Calculated properties

Q: What does GFN1-xTB (tight binding) give for ordered Ge0.875Si0.125C (R3m) (at 1.5 GPa)?
A: The density of states within about 0.4 eV of the Fermi level is 0.187 states/eV per atom.

Q: What does SevenNet-l3i5+D3(BJ) (machine-learned potential) give for Zr3Sr4O10 (I4/mmm) (+2% uniaxial strain along [100])?
A: The energy relative to the unstrained cell is 4.703 meV/atom and the uniaxial stress, positive in tension is 4.890 GPa.